| Crystal | Case | Theory | Remark | Result |
|---|---|---|---|---|
| hydroxylated ($\bar{1}$11) surface of monoclinic HfO$_{2}$ with 2.3 terminal and 2.3 bridging OH groups per nm² | C atom (in C2H6GaO; bonded to 2 H, C and Ga) of the adsorbed product of the step O-GaEt2* + H2O → O-GaEt(OH)* + C2H6 (earlier: GaEt3 binds at O-H and loses Et as C2H6), adsorption density 0.76 nm⁻² | PBEsol ΔSCF on r²SCAN+rVV10 geometries | its lab check passed, but had no case like this; the product may have lower forms | C 1s binding energy (referenced to the vacuum level of the adsorbate-free surface, calibrated to one measured line) 289.69 eV |
| bare bixbyite Y2O3(111) | C atom (bonded to H and 2 O, and to O of the surface) of intact adsorbed HCOOH, coverage 0.52 per nm² | r²SCAN ΔSCF on r²SCAN+rVV10 geometries | its lab check passed, but had no case like this; at best metastable, as a reacted form is lower | C 1s binding energy (referenced to the vacuum level of the adsorbate-free surface, calibrated to one measured line) 293.44 eV |
| hydroxylated α-Al$_{2}$O$_{3}$ (0001) facet with bridge-bonded OH at a surface concentration of 15.3/nm² | C atom (in C4H10AlO; bonded to 3 H and C; one of 2 alike) of the adsorbed product of the step O-AlEt2* + H2O2 → O-AlEt(OEt)* + H2O (earlier: AlEt3 monomer binds at O-H and loses Et as C2H6), adsorption density 0.73 nm⁻² | r²SCAN ΔSCF on r²SCAN+rVV10 geometries | its lab check passed, but had no case like this; the product may have lower forms | C 1s binding energy (referenced to the vacuum level of the adsorbate-free surface, calibrated to one measured line) 288.81 eV |
| α-cristobalite SiO2(101) with 4.9 single silanols per nm² | C atom (bonded to 3 H and C; one of 8 alike) of intact adsorbed Zr(OiPr)4, coverage 0.61 per nm² | HSE06 ΔSCF on r²SCAN+rVV10 geometries | its lab check passed, but had no case like this; at best metastable, as a reacted form is lower | C 1s binding energy (referenced to the vacuum level of the adsorbate-free surface, calibrated to one measured line) 290.02 eV |
| clean Cu(111) | C atom (in CO; bonded to O, and to 3 Cu of the surface) of the adsorbed product of the step CCTBA → CO* + C11H10Co2O5* (CCTBA dissociates at its Co-C bond), adsorption density 1.14 nm⁻² | RPBE ΔSCF on r²SCAN+rVV10 geometries | its lab check passed, but had no case like this; the product may have lower forms | E$_{B}$(C 1s) (E$_{F}$ = 0, calibrated to one experimental line) 285.52 eV |
| Si$_{0.5}$Ge$_{0.5}$(100) with every Si–Ge dimer saturated by OH (on Si) and H (on Ge), adjacent dimers in a row oppositely oriented | C atom (in C2H5Zn; bonded to 2 H, C and Zn) of the adsorbed product of the step O-H* + ZnEt2 → O-ZnEt* + C2H6, adsorption density 0.82 nm⁻² | r²SCAN ΔSCF on r²SCAN+rVV10 geometries | its lab check passed, but had no case like this; one random arrangement of the alloy; the product may have lower forms | C 1s binding energy (referenced to the vacuum level of the adsorbate-free surface, calibrated to one measured line) 288.93 eV |
| bare anatase TiO2(101) | C atom (bonded to 3 H and N; one of 2 alike) of intact adsorbed SiMe3(NMe2), coverage 0.86 per nm² | r²SCAN ΔSCF on r²SCAN+rVV10 geometries | its lab check passed, but had no case like this | C 1s binding energy (referenced to the vacuum level of the adsorbate-free surface, calibrated to one measured line) 290.57 eV |
| clean monoclinic ZrO$_{2}$($\bar{1}$11) surface | C atom (bonded to 2 O and C, and to O of the surface) of intact adsorbed EtCOOH, adsorption density 0.75 nm⁻² | PBEsol ΔSCF on r²SCAN+rVV10 geometries | its lab check passed, but had no case like this; at best metastable, as a reacted form is lower; a bond of the surface opens | C 1s binding energy (referenced to the vacuum level of the adsorbate-free surface, calibrated to one measured line) 294.02 eV |
| β-Si$_{3}$N$_{4}$ (0001) surface without adsorbates | C atom (bonded to 3 H and C; one of 2 alike) of intact adsorbed AlMe2(OiPr), adsorption density 0.67 nm⁻² | HSE06 ΔSCF on r²SCAN+rVV10 geometries | its lab check passed, but had no case like this; the surface is metastable, as it has a lower form; at best metastable, as a reacted form is lower | C 1s binding energy (referenced to the vacuum level of the adsorbate-free surface, calibrated to one measured line) 291.08 eV |